DFT results

[r2SCAN] TiAsSe(010) (space group Immm, No. 71), terminated by a half layer of As, with TiSe beneath: isotropic surface stress f (tensile positive) = 0.7 N/m
[r2SCAN] YCoGe2(131) (space group Cmcm, No. 63), Co-terminated, with Ge beneath: isotropic surface stress f (tensile positive) = 2.1 N/m
[r2SCAN+U] CaCo(CO3)2 (space group R-3), (01-12) surface, ending in half a plane of O over C, O, half a plane of O and CaCo: isotropic surface stress f (tensile positive) = 0.6 N/m
[r2SCAN] cubic perovskite EuPdH3(100), terminated by a half layer of PdH2, with EuH beneath: isotropic surface stress f (tensile positive) = 0.4 N/m